{"compound": "ordered In0.5Ga0.5P0.5As0.5", "space_group": "P3m1", "system": "-0.8% biaxial strain in the (0001) plane", "method": "HSE03", "computed energy gap [eV]": 0.5}
{"compound": "Ti4ZnSnN2", "space_group": "P-6m2", "system": "+1% biaxial strain in the (0001) plane, other dimensions held", "method": "GGA-PBE", "computed energy gap [eV]": 0.0}
{"compound": "Zn3SSe2", "space_group": "P3m1", "system": "-0.5% uniaxial strain along [1-100]", "method": "GW (G0W0 from PBE)", "computed energy gap [eV]": 2.4}
{"compound": "ZrO2", "space_group": "Pca21", "method": "r²SCAN", "computed energy gap [eV]": 4.5, "experimental value": "ZrO2 (phase not stated): band gap = 5.8 eV (indirect)"}